Calculated properties

Formula  Space group  System  Method  Remark  ΔE_B(In 3d) relative to the same site in the perfect lattice [eV]  In 3d BE shift referenced to the mean over In sites in the pristine host [eV]  Initial-state In 3d binding-energy shift with respect to the corresponding site in the pristine crystal [eV]  Final-state relaxation contribution to the In 3d BE shift from the perfect-lattice value at the same site [eV]
InGaZnO4 (IGZO)  No. 10  zinc-on-indium antisite (Zn_In), Ga and Zn ordered in rows, charge -1, on the In site with 6 O at 2.15 to 2.21 Å, atom: In with 6 O at 2.16 to 2.24 Å, 3.2 Å from the defect  r2SCAN ΔSCF  such values missed their lab check, which had only other elements  -0.38  -0.35  -0.38  0.00